{"formula": "Ho2Be2GeO7", "sg": "P-421m", "xc": "BSE on r2SCAN", "linear dichroism of the O K edge [Mb]": 0.65, "depth of the O K edge's first peak under the conduction band by the Bethe-Salpeter equation [eV]": 1.8}
{"formula": "Bi₂Ge₃O₉", "sg": "P6₃/m, No. 176", "xc": "BSE on r2SCAN", "linear dichroism of the O K edge [Mb]": 1.25, "depth of the O K edge's first peak under the conduction band by the Bethe-Salpeter equation [eV]": 0.3}
{"formula": "BaO₆Sb₂", "sg": "P-31m, No. 162", "xc": "BSE on r2SCAN", "linear dichroism of the O K edge [Mb]": 2.24, "depth of the O K edge's first peak under the conduction band by the Bethe-Salpeter equation [eV]": 0.8}
{"formula": "K₄Ti₂(O₂)₂F₈·H₂O", "sg": "C2/c, No. 15", "xc": "BSE on r2SCAN", "linear dichroism of the O K edge [Mb]": 15.00, "depth of the O K edge's first peak under the conduction band by the Bethe-Salpeter equation [eV]": 4.3}
{"formula": "zircon-type O₄ScV", "xc": "BSE on r2SCAN", "linear dichroism of the O K edge [Mb]": 1.44, "depth of the O K edge's first peak under the conduction band by the Bethe-Salpeter equation [eV]": 1.7}
{"formula": "Ba₂BiNbO₆", "sg": "R-3, No. 148", "xc": "BSE on r2SCAN", "linear dichroism of the O K edge [Mb]": 0.354, "depth of the O K edge's first peak under the conduction band by the Bethe-Salpeter equation [eV]": 1.0}
{"formula": "O₈SnW₂", "sg": "C2/c, No. 15", "xc": "BSE on r2SCAN", "linear dichroism of the O K edge [Mb]": 1.65, "depth of the O K edge's first peak under the conduction band by the Bethe-Salpeter equation [eV]": 0.6}
{"formula": "BiO₄P", "sg": "P2₁/m, No. 11", "xc": "BSE on r2SCAN", "linear dichroism of the O K edge [Mb]": 2.78, "depth of the O K edge's first peak under the conduction band by the Bethe-Salpeter equation [eV]": 0.5}
{"formula": "B-Ho₂O₃", "xc": "BSE on r2SCAN", "linear dichroism of the O K edge [Mb]": 1.68, "depth of the O K edge's first peak under the conduction band by the Bethe-Salpeter equation [eV]": 0.8}
{"formula": "AuIn3O6", "sg": "C2/m", "xc": "BSE on r2SCAN", "linear dichroism of the O K edge [Mb]": 2.03, "depth of the O K edge's first peak under the conduction band by the Bethe-Salpeter equation [eV]": 0.8}
{"formula": "Al4SiO8", "sg": "C2/m", "xc": "BSE on r2SCAN", "linear dichroism of the O K edge [Mb]": 2.03, "depth of the O K edge's first peak under the conduction band by the Bethe-Salpeter equation [eV]": -1.2}
{"formula": "OPYZn", "sg": "R-3m, No. 166", "xc": "BSE on r2SCAN", "linear dichroism of the O K edge [Mb]": 1.57, "depth of the O K edge's first peak under the conduction band by the Bethe-Salpeter equation [eV]": 0.4}
{"formula": "CuO₂Rb", "sg": "Cmcm, No. 63", "xc": "BSE on r2SCAN", "linear dichroism of the O K edge [Mb]": 5.34, "depth of the O K edge's first peak under the conduction band by the Bethe-Salpeter equation [eV]": 2.4}
{"formula": "Rb2Zn2O3", "sg": "P21/c", "xc": "BSE on r2SCAN", "linear dichroism of the O K edge [Mb]": 1.71, "depth of the O K edge's first peak under the conduction band by the Bethe-Salpeter equation [eV]": -0.9}
{"formula": "Ba₂F₆OTi", "sg": "Cc, No. 9", "xc": "BSE on r2SCAN", "linear dichroism of the O K edge [Mb]": 3.37, "depth of the O K edge's first peak under the conduction band by the Bethe-Salpeter equation [eV]": 3.5}
{"formula": "DyO₆RhSr₃", "sg": "R-3c, No. 167", "xc": "BSE on r2SCAN", "linear dichroism of the O K edge [Mb]": 0.65, "depth of the O K edge's first peak under the conduction band by the Bethe-Salpeter equation [eV]": 2.2}
{"formula": "O₆PtSr₄", "sg": "R-3c, No. 167", "xc": "BSE on r2SCAN", "linear dichroism of the O K edge [Mb]": 0.267, "depth of the O K edge's first peak under the conduction band by the Bethe-Salpeter equation [eV]": 2.4}
{"formula": "BiBO3", "sg": "P21/c", "xc": "BSE on r2SCAN", "linear dichroism of the O K edge [Mb]": 2.01, "depth of the O K edge's first peak under the conduction band by the Bethe-Salpeter equation [eV]": 0.6}
{"formula": "HfSnO4", "sg": "P2/c", "xc": "BSE on r2SCAN", "linear dichroism of the O K edge [Mb]": 1.35, "depth of the O K edge's first peak under the conduction band by the Bethe-Salpeter equation [eV]": 0.2}
{"formula": "PKU-5 (Al4B6O15)", "xc": "BSE on r2SCAN", "linear dichroism of the O K edge [Mb]": 1.37, "depth of the O K edge's first peak under the conduction band by the Bethe-Salpeter equation [eV]": 2.8}
{"formula": "Ba₃Bi₂O₆", "sg": "I4/mmm, No. 139", "xc": "BSE on r2SCAN", "linear dichroism of the O K edge [Mb]": 1.19, "depth of the O K edge's first peak under the conduction band by the Bethe-Salpeter equation [eV]": -0.7}
{"formula": "Al₂BaO₇Sb₂", "sg": "R32, No. 155", "xc": "BSE on r2SCAN", "linear dichroism of the O K edge [Mb]": 1.73, "depth of the O K edge's first peak under the conduction band by the Bethe-Salpeter equation [eV]": 1.7}
{"formula": "O₄PbZr", "sg": "P2/c, No. 13", "xc": "BSE on r2SCAN", "linear dichroism of the O K edge [Mb]": 2.44, "depth of the O K edge's first peak under the conduction band by the Bethe-Salpeter equation [eV]": 0.9}
{"formula": "Nb₃O₆Ti", "sg": "R-3, No. 148", "xc": "BSE on r2SCAN", "linear dichroism of the O K edge [Mb]": 1.03, "depth of the O K edge's first peak under the conduction band by the Bethe-Salpeter equation [eV]": 0.2}